Simulation summary

When monoclinic AlFe$_{3}$F$_{12}$ (space group C2, #5) is calculated with r2SCAN+U, the mass density is 2.66 g/cm^3 and the decomposition energy ΔE$_{d}$ (compound minus competing phases) is 35 meV atom⁻¹. When the (01$\bar{1}$3) surface plane of trigonal Ni$_{6}$HgO$_{7}$ (space group P$\bar{3}$m1, #164) is calculated with r2SCAN+U (remark: may be polar), the surface energy γ is 1.31 J/m2.